Simulation summary

Within RPBE//rev-vdW-DF2, the reaction Ru(Cp)* + H* → Ru* + CpH* on Ru(10-15) (remark: the saddle is only one stage's, and another may be higher; the barrier may be far too high, as the path may not begin at the reactant's lowest pose; DFT didn't follow the whole path) is found to have an activation energy relative to the separately adsorbed reactants of 1.61 eV.

the reaction MoF6* + H* → MoF5* + HF* on the Mo(111) surface was studied in RPBE//rev-vdW-DF2 (remark: only an estimate, as no saddle converged; further bonds break past the saddle), where its activation energy relative to the separately adsorbed reactants equals 0.59 eV.

Within r2SCAN+rVV10//rev-vdW-DF2, the reaction NH3* + O* → NH2* + OH* on the Rh(211) surface (remark: the same calculation in rev-vdW-DF2 missed its lab check; a lower minimum lies just before the saddle; the slab's lower magnetic state isn't used) is found to have an activation energy relative to the separately adsorbed reactants of 0.70 eV.

the reaction CH3C* + O* → CH2C* + OH* on the Ir(111) surface was studied in rev-vdW-DF2 (remark: this method missed its lab check), where its activation energy relative to the separately adsorbed reactants equals 1.65 eV.